## a-InGaZnO4 cooled at a rate of 3 × 10¹² K/s, O atom (bonded to 1 In, 1 Ga and 2 Zn; 2.50 Å from the defect) at an O vacancy holding one H (charge +1; as H on metal; the missing O was bonded to 2 Ga and 1 Zn; nearest metals Ga at 1.7 Å, Zn at 1.8 Å, Ga at 2.1 Å, Zn at 3.6 Å and In at 3.6 Å)
DFT (r2SCAN) results
remark: not checked against measurements; a learned potential made the glass; includes a lasting rearrangement of the glass; without the cell's charged background, about 0.2 eV higher per unit of positive charge; with the core hole its sign may differ
initial-state O 1s core-level binding energy shift relative to the O average in the defect-free film: -0.04 eV
O 1s BE shift (initial state only, same atom, defective minus pristine): 0.23 eV

## reaction Mo(PhMe)* + O* → Mo* + cyclo[C(CH3)(O)CHCHCHCHCH]* on Mo(110)
RPBE//rev-vdW-DF2 results
remark: this method puts whole depositions too far uphill
reaction energy relative to isolated adsorbed species, without coadsorbate interactions: 1.59 eV

## palladium lead arsenide (Pd3Pb2As) in Cmc21, r²SCAN geometry, cell setting with c < b < a
r²SCAN+SOC + Boltzmann transport with a constant mean free path results
remark: the same calculation in r2SCAN missed its lab check
initial slope dρ_H/dB of the ordinary Hall resistivity for B ∥ a at 295 K (negative if electron-like): -5.36 ×10⁻¹⁰ m³/C
ordinary Hall coefficient R_0 at 295 K in a weak field parallel to b (negative for electron-like carriers): -2.92 ×10⁻¹⁰ m³/C
normal Hall coefficient at 295 K in a weak magnetic field parallel to c (negative for n-type conduction): -4.79 ×10⁻¹⁰ m³/C
ordinary ⟨R_H⟩ (295 K, B → 0, orientation average): -4.36 ×10⁻¹⁰ m³/C

## two-atom system of uncharged V and Sb in free space, energetically lowest electronic state obtained
scalar-relativistic r²SCAN results
energy difference ΔE between the second-lowest and lowest electronic configurations found at a separation of 0.3 Å: 0.12 eV
energy difference ΔE between the second-lowest and lowest electronic configurations found at a separation of 0.4 Å: 0.82 eV
energy difference ΔE between the second-lowest and lowest electronic configurations found at a separation of 0.5 Å: 0.96 eV
energy difference ΔE between the second-lowest and lowest electronic configurations found at a separation of 1.1 Å: 0.06 eV
energy difference ΔE between the second-lowest and lowest electronic configurations found at a separation of 1.2 Å: 0.34 eV
energy difference ΔE between the second-lowest and lowest electronic configurations found at a separation of 1.3 Å: 0.30 eV

## otherwise H-covered Si(001)-2×1, reaction SbH3(g) → SbH2* + H* (dissociative adsorption) at neighbouring atoms of two dimers in one row (bare Si and bare Si), 2.36 nm² cell
r²SCAN+rVV10 results
zero-point energy correction to the reaction energy from the separated reactants to the product: 0.08 eV

## bare CoSi2(111) slab whose topmost trilayer is Si–Co–Si, surface Co atom (bonded to 7 Si, and to Ti of the adsorbate; 0.5 Å below the adsorbate-free surface's top heavy atom) beside intact adsorbed TiF4, adsorbed at an areal density of 0.91/nm²
r²SCAN on r²SCAN+rVV10 geometries results
initial-state Bader charge of Co (no core hole): -1.26 e
Bader charge on core-ionised Co, counting the hole's positive charge: -0.98 e

## amorphous In-Ga-Zn oxide (In:Ga:Zn = 2:1:2), Zn atom (bonded to 4 O at 1.94 to 2.09 Å), defect-free, quenched sample 1
r²SCAN with semicore states results
remark: such values missed their lab check; a learned potential made the glass
⁶⁷Zn NMR quadrupolar coupling parameter C_Q: 24.4 MHz

## gas-phase dissociation OEt → C2H5 + O, parent molecule: ethoxyl radical
B2GP-PLYP-D3(BJ)//ωB97X-D3(BJ) results
remark: not checked against measurements; a structure keeps a stray imaginary mode
bond strength (BDE, 0 K): 3.83 eV

## the first transition state in the aqueous cleavage of the In-As bond of InCl2(H2O)-AsH2 (a cluster model of InAs) by HF, 3 further explicit waters, etchant at 1 mol/L, a path on which the metal first binds the new group; at this point: In-F forms and H transfer
B3LYP-D4/C-PCM results
interatomic distance r(In-As) for the bond to the departing group: 2.599 Å
absolute value of the imaginary frequency: 69 1/cm
length of the forming In–F bond: 2.520 Å
∠(forming bond, bond to LG): 85 °

## cubic scandia in Ia-3, F dopant on an O site (F_O), charge +1, atom: O with 4 Sc at 2.02 to 2.18 Å, 4.2 Å from the defect
HSE06 ΔSCF on r²SCAN geometries results
remark: such values missed their lab check
O 1s core-level shift (CLS) referenced to the ideal bulk crystal: 0.44 eV

## cubic yttria in Ia-3, native O interstitial (O_i), charge -1, spin 1/2, about C1 symmetry, nucleus: Y with 7 O at 2.26 to 2.38 Å, 2.26 Å from the atom with the most spin, mean of 2 alike
DD-PBE0 on HSE06 geometries results
remark: this charge is never the stable one
local spin population from Voronoi analysis: -0.007 electrons

## the gas-phase reaction SnCl3(hmds) → SnCl3 + hmds, hmds: bis(trimethylsilyl)amido
a collision-limit estimate on ωB97M-V//PBE0-D3(BJ) results
remark: not checked against measurements
log10 of an upper bound on the high-pressure rate constant in s⁻¹ at 200 °C: -15.3
log10 of an upper bound on the high-pressure rate constant in s⁻¹ at 300 °C: -9.0
log10 of an upper bound on the high-pressure rate constant in s⁻¹ at 400 °C: -4.5

## amorphous In-Zn oxide (In:Zn = 1:3), O atom (bonded to 4 Zn; 3.26 Å from the defect) at an O vacancy (charge 0; the missing O was bonded to 1 In and 3 Zn; nearest metals Zn at 1.8 Å, Zn at 1.8 Å, Zn at 1.8 Å, In at 2.2 Å and Zn at 3.1 Å)
LAK on r²SCAN geometries results
remark: such values missed their lab check; a learned potential made the glass; includes a lasting rearrangement of the glass
oxygen-17 quadrupolar coupling C_Q: -2.18 MHz

## OH-terminated amorphous Al2O3 (7.2 OH nm⁻²), reaction [C2H5O]* + Ru(EtCp)2 → EtCp* + [C2H5O]Ru(EtCp) (Ru(EtCp)2 = bis(ethylcyclopentadienyl)ruthenium) at a full inhibitor layer of ethanol (bound by EtOH + OH* → C2H5O* + H2O; 5.4 per nm²), less one molecule per cell,, simulation cell cross-section 1.11 nm²
r²SCAN+rVV10 results
remark: not checked against measurements; a higher saddle may lie on the way; from a constrained structure, not a true saddle; one patch of a glass that a learned potential made; the products lie above the transition state; the slab has a lower form
ΔE_TS (vs. separated reactants): 3.45 eV

## otherwise H-passivated Si(001)-2×1 surface, reaction GeCl4(g) → GeCl3* + Cl* (dissociative adsorption; GeCl3 goes to the Ge atom and Cl to the Si atom) at the two atoms of one dimer (bare Si and bare Ge), periodic surface cell, 2.36 nm²
rev-vdW-DF2//r²SCAN+rVV10 results
remark: not checked against measurements
E_ads before reaction (negative = bound): -0.43 eV
reaction energy with the separated reactants as the zero of energy, to the product: -2.87 eV

## removal of one hydrogen atom from an isolated InH(OH2) molecule to leave In(OH2)
r²SCAN-D4//ωB97X-D3(BJ) results
remark: not checked against measurements
bond strength (BDE, 0 K): 2.57 eV

## gaseous InMe2(NEt2), name: (diethylamido)dimethylindium
PBE0-D3(BJ)//ωB97X-D3(BJ) results
remark: not checked against measurements
vertical ionization potential: 7.16 eV
adiabatic ionization energy: 6.58 eV
AEA: 0.34 eV
vertical electron detachment energy of the anion: 1.07 eV

## fragmentation of an isolated TiCl(OH)3 molecule into TiCl(OH)2⁻ and OH upon electron attachment
r²SCAN-D4//ωB97X-D3(BJ) results
remark: not checked against measurements; a ground state's spin is unsure
thermochemical reaction threshold ΔE(0 K): 4.09 eV

## an extra K atom in amorphous Al2SiO5, charge +1, mean over cells
DFT (r2SCAN) results
remark: a learned potential made the glass
Q_Bader(K) at the initial minimum of the migration path: 0.86 e
net spin moment at the start of migration: 0 Bohr magnetons
minimum K–neighbour separation at the beginning of the migration path: 2.53 Å
E_strain(IS) of the amorphous host, migration: 0.45 eV

## GaF3 (amorphous), reaction Ga(hfac)* + 2 F* → Ga vacancy + GaF2(hfac)(g) at a top Ga atom (originally bonded to 5 F), 1.39 nm^2 surface supercell
ωB97M-V//r²SCAN+rVV10 results
remark: not checked against measurements; one site of one small amorphous model
desorption energy (E_des) of the etch product: 2.91 eV

## single Co interstitial in borosilicate glass containing four B per 15 Si atoms, in charge state +2, E_F = (E_VBM + E_CBM)/2, averaged over the most favourable site per cell
DD-PBE0 on r²SCAN geometries results
remark: not checked against measurements; the glass is a bond-switching model
dissolution energy with respect to a free Co atom: -1.51 eV

## subsurface interstitial O under the Rh(100) surface, the most weakly bound atom of an adsorbed layer of 10.4 O atoms/nm² (6 per cell), with the others left on the surface, most stable site 2.15 to 4.3 Å deep
r²SCAN+rVV10 on rescaled rev-vdW-DF2 geometries results
remark: the same calculation in rev-vdW-DF2 missed its lab check on pure metals; the layer reconstructs the surface, and other reconstructions may be lower
energy difference ΔE with respect to O at the surface adsorption site: 2.03 eV

## the gas-phase reaction NbH3Cp2 → NbH3Cp + Cp
a collision-limit estimate on ωB97M-V//PBE0-D3(BJ) with Lindemann falloff results
remark: not checked against measurements
upper-limit log10 k (k in s⁻¹) at 300 °C with 100 Pa of N2 as bath gas: -19.8

## aqueous equilibrium [Zn(C6H5O7)(H2O)3]⁻ ⇌ [Zn(C6H5O7)(OH)(H2O)]²⁻ + H2O + H⁺, ligand, in any protonation state: citrate
LC-ωPBE-D3(BJ)/SMD//B3LYP-D4 with no outer waters and a literature proton hydration energy results
remark: the same calculation in ωB97M-V/SMD missed its lab check; the method's mean absolute error on like measurements is 4.1 log units
−log K_a at 25 °C: 10.9